When tetragonal Ga2Te3 (gallium sesquitelluride) (I41md) is calculated with HISS, the calculated E_gap is 1.92 eV. As measured, Ga2Te3 (sphalerite, F-43m) has a band gap of 1.35 eV (298 K).

We ran HSE06 on monoclinic AlGa3N3As (Cm) and found that its calculated E_gap is 0.00 eV.

When orthorhombic TiHfNi (Fmmm) (at the lattice parameters of TiTaNi) is calculated with r²SCAN, the calculated E_gap is 0.00 eV.

When tetragonal AgTlGeSe4 (I-4) is calculated with PBEsol (remark: doubtful: the gap is so narrow that the bands may be crossed or inverted), the calculated E_gap is 0.10 eV.